DFT results

- CsAg2TlSe2 (No. 164): r²SCAN elastic stiffness constant C13 20.21 GPa, elastic stiffness constant C33 37.98 GPa, elastic stiffness constant C44 14.58 GPa, νH 0.304, isotropic aggregate VP 2.871 km/s, vt (polycrystal) 1.524 km/s
- MgSc2HfO6 (R-3): r²SCAN elastic stiffness constant C13 44.52 GPa, elastic stiffness constant C33 154.0 GPa, elastic stiffness constant C44 47.14 GPa, νH 0.250, isotropic aggregate VP 6.603 km/s, vt (polycrystal) 3.812 km/s
- HfNi2Zn (No. 123): r²SCAN elastic stiffness constant C13 129.4 GPa, elastic stiffness constant C33 241.7 GPa, elastic stiffness constant C44 56.95 GPa, νH 0.344, isotropic aggregate VP 4.617 km/s, vt (polycrystal) 2.254 km/s
- Fe5Pt4Mn (P4/mmm): GGA-PBEsol elastic stiffness constant C13 152.1 GPa, elastic stiffness constant C33 252.1 GPa, elastic stiffness constant C44 131.6 GPa, largest local magnetic moment (spin contribution) 2.989 Bohr magnetons, νH 0.288, isotropic aggregate VP 4.895 km/s